Simulation summary

1. MoSe<sub>2</sub>, two-dimensional structure, bilayer, 0° twist, Se at the hollow site: PBE+D3(BJ) (remark: doubtful) electron affinity 3.88 eV
2. OTl<sub>2</sub>, two-dimensional structure, 2L, parallel orientation, Tl eclipsing Tl: PBE+D3(BJ) electron affinity 4.01 eV
3. S<sub>2</sub>Sn, two-dimensional structure, parallel bilayer, S-on-Sn stacking: HSEsol electron affinity 5.28 eV
4. Bi<sub>2</sub>SSe<sub>2</sub>, two-dimensional structure, parallel bilayer, Se-on-Bi stacking: PBEsol+D3(BJ) electron affinity 4.89 eV
5. InS, sheet: r2SCAN+D3(BJ) electron affinity 4.39 eV
6. WS2, sheet, two layers, turned 180°, S over a hollow: PBE+D3(BJ) electron affinity 3.85 eV
7. GaSe, sheet, two layers, turned 180°, Se over a hollow: hybrid DFT (HSE06) electron affinity 3.46 eV
8. InGaS2, sheet, two layers, turned 180°, S over S: PBE+D3(BJ) (remark: doubtful) electron affinity 4.29 eV
9. SSeSn, two-dimensional structure: r2SCAN+D3(BJ) (remark: doubtful) electron affinity 5.04 eV
10. GaS, sheet: SCAN electron affinity 3.68 eV
11. Bi<sub>2</sub>S<sub>3</sub>, two-dimensional structure, 180°-twisted bilayer, S-on-Bi stacking: r2SCAN+D3(BJ) electron affinity 5.21 eV
12. ordered GaSe<sub>0.5</sub>S<sub>0.5</sub>, two-dimensional structure, parallel bilayer, S-on-Ga stacking: r2SCAN+D3(BJ) (remark: doubtful) electron affinity 3.66 eV
13. SeTeW, two-dimensional structure, 180°-twisted bilayer, Te-on-Se stacking: PBE+D3(BJ) (remark: doubtful) electron affinity 4.42 eV
14. HfSe<sub>2</sub>, two-dimensional structure, 2L, θ = 0°, Se aligned over a deeper Se atom: DFT (LDA) electron affinity 5.32 eV
15. Se<sub>2</sub>W, two-dimensional structure, 180°-twisted bilayer with Se in the hollow position: DFT (LDA) electron affinity 3.88 eV
16. PtSSe, two-dimensional structure: DFT (LDA) (remark: doubtful) electron affinity 4.76 eV
17. SSeW, two-dimensional structure, parallel bilayer, S-on-Se stacking: DFT (LDA) (remark: doubtful) electron affinity 3.53 eV
18. GaSSbSe<sub>2</sub>, two-dimensional structure, 180°-twisted bilayer, Se-on-S stacking: DFT (LDA) (remark: doubtful) electron affinity 4.95 eV
19. Te<sub>2</sub>W, two-dimensional structure, 180°-twisted bilayer with Te in the hollow position: WC electron affinity 3.67 eV
20. ordered GaTe<sub>0.5</sub>Se<sub>0.5</sub>, two-dimensional structure, 180°-twisted bilayer with Te in the hollow position: rev-vdW-DF2 (remark: doubtful) electron affinity 4.85 eV
21. BiSbS3, sheet, two layers, parallel, S over Bi: r2SCAN+D3(BJ) (remark: doubtful) electron affinity 5.27 eV
22. SnBiSbTe4, sheet: rVV10 (remark: doubtful) electron affinity 4.55 eV
23. BiSbSe<sub>3</sub>, two-dimensional structure, 180°-twisted bilayer, Se-on-Sb stacking: PBEsol+D3 (remark: doubtful) electron affinity 5.10 eV
24. Br<sub>2</sub>Pb, two-dimensional structure, 2L, θ = 0°, Br aligned over a deeper Br atom: r2SCAN+rVV10 electron affinity 4.20 eV
25. Bi<sub>2</sub>GeSeTe<sub>3</sub>, two-dimensional structure, 180°-twisted bilayer, Te-on-Se stacking: LAK (remark: doubtful) electron affinity 4.03 eV
26. CGe, two-dimensional structure: hybrid DFT (HSE06) electron affinity 2.38 eV
27. PtS<sub>2</sub>, two-dimensional structure, 2L, θ = 0°, S aligned over a deeper S atom: rev-vdW-DF2 electron affinity 4.85 eV
28. Sb<sub>2</sub>SeTe<sub>2</sub>, two-dimensional structure, parallel bilayer, Se-on-Te stacking: HSE06@PBE (remark: doubtful) electron affinity 3.81 eV
29. ordered In<sub>0.5</sub>Ga<sub>0.5</sub>O, two-dimensional structure: HSE03 (remark: doubtful) electron affinity 6.36 eV
30. BrPZn<sub>2</sub>, two-dimensional structure, 2L, parallel orientation, Br eclipsing Br: hybrid DFT (HSE06) (remark: doubtful) electron affinity 3.80 eV
31. MoTe<sub>2</sub>, two-dimensional structure, 2L, parallel orientation, Te eclipsing Te: rev-vdW-DF2 electron affinity 4.02 eV
32. Bi<sub>2</sub>Se<sub>2</sub>Te, two-dimensional structure: LAK electron affinity 4.42 eV